Simulation summary

formula; space group; system; method; result
ordered CuGa0.5Al0.5S2; I-4; (110) facet, CuAlS2-terminated, with CuGaS2 beneath, from the bulk band edges; r2SCAN meta-GGA; ionization energy 5.5 eV
Gd2GeO5; Pnma; (001) facet, O-terminated, with Gd beneath, from the bulk band edges; HSE06 hybrid DFT; electron affinity 1.2 eV